Q: What does r²SCAN give for Cr2SiB2 (space group Cmmm)?
A: The atomic volume is 8.8 A^3/atom.

Task: estimate the r²SCAN result for Y5SiS4 (space group I4/m).
Answer: mass density 4.53 g/cm^3, decomposition energy (negative if stable) 0 meV/atom, E_coh 5.76 eV/atom and DOS(E_F) 0.34 per eV per atom

Task: estimate the perturbation theory (r2SCAN) result for Nb8RaO14 (space group Pbam).
Answer: clamped-ion permittivity ε_∞ used for AMSET transport calculations 10.8

Task: estimate the r²SCAN result for the (110) surface of ReW2Ti (space group F-43m).
Answer: WF 4.71 eV